Compound & Symmetry & Functional & Remark & Bulk elastic modulus [GPa] \\
\hline
Nb2VFe3Ir3Ni3 & P-1 & PBEsol & doubtful & 254 \\
Cu2I4Zn & I-42m & LDA & - & 28 \\
Ag3Sn4 & R-3m & SevenNet-l3i5 (machine-learned potential) & - & 61 \\
Cd6Se3Te4Zn & R3m & SevenNet-l3i5+D3(BJ) (machine-learned potential) & - & 43 \\
Fe4Ga3Ge & P4/mmm & PBEsol & - & 200 \\
CuNbPt2 & Pmmm & HSE06 & - & 236 \\
AsBaO6Pd & P312 & PBEsol & - & 104 \\
AgAuCs6O2 & P-6m2 & PBEsol & - & 9 \\
Mo3S5Se3Ti & P3m1 & rVV10 & - & 48 \\
AlCaGaS4 & P4/nbm & PBEsol & - & 43 \\
Pd5V2Zn & I4/mmm & SevenNet-l3i5 (machine-learned potential) & - & 161 \\
Ag2GeHgSe3Te & Cm & LDA & - & 52 \\